DFT results

- α-cristobalite SiO2(101) slab with single (Q3) silanols at a coverage of 4.9 nm⁻², O atom (in Cl3H2HfO3Sn; bonded to H and Sn; accepting an H bond from O) of the adsorbed product of the step Sn-O-H* + HfCl4 → Sn-O-HfCl3* + HCl (earlier: SnCl4 binds at O-H and loses Cl as HCl, then H2O replaces the grafted group's Cl with OH, releasing HCl (three times)), at a coverage of 0.61/nm²: r²SCAN+rVV10 (remark: the product may have lower forms) r(O-H) 0.96 Å, r(O-Sn) 1.95 Å, H···acceptor distance of the hydrogen bond accepted from O 1.90 Å, Δz above the uppermost heavy atom of the adsorbate-free surface 1.6 Å